Simulation summary

With r²SCAN+D3(BJ), we obtain for LaH2Br in No. 166 a formation energy of -1.37 eV/atom. With PBEsol, we obtain for SnSr2Ba2S5 in No. 1 (ordered, space group P1, 50% unlike pairs) a formation energy of -1.81 eV/atom. With rSCAN, we obtain for AlAuV2 in No. 139 a formation energy of -0.29 eV/atom. With PBEsol, we obtain for Cu3AsS4 in No. 215 a formation energy of 0.00 eV/atom. In experiments on Cu3AsS4 (enargite, Pmn21), the formation enthalpy is -179 kJ/mol (298.15 K).